{"compound": "MgGa2Te4", "space_group": "P-42m", "system": "temperature: 300, carriers: electrons, doping: 19", "method": "AMSET in r²SCAN with spin-orbit coupling", "n-type Seebeck coefficient S (10¹⁹ cm⁻³, 300 K, AMSET) [uV/K]": -169}
{"compound": "ordered inverse spinel magnesium orthostannate", "space_group": "P4122", "system": "temperature: 300, bands: hse06, carriers: electrons, doping: 19", "method": "AMSET (r²SCAN's bands fitted to HSE06's, with spin-orbit coupling)", "n-type Seebeck coefficient S (10¹⁹ cm⁻³, 300 K, AMSET) [uV/K]": -145, "maximum n-type power factor at 300 K (AMSET) [μW/(cm K²)]": 3.8, "zT_max (n-type, 300 K, assumed κ_lat)": 0.10}
{"compound": "LuCuCd2Se4", "space_group": "R3m", "method": "AMSET (r²SCAN's bands fitted to HSE06's, with spin-orbit coupling)", "n-type Seebeck coefficient S (10¹⁹ cm⁻³, 300 K, AMSET) [uV/K]": -105, "electrical conductivity at an electron concentration of 10¹⁹ cm⁻³ and 300 K (AMSET) [S/cm]": 558, "μe (AMSET, 300 K, second-best axis) [cm2/V·s]": 335, "electron POP scattering rate at 300 K (undoped crystal) [per ps]": 33.5, "polar optical phonon (POP) fraction of intrinsic electron scattering at 300 K [%]": 96}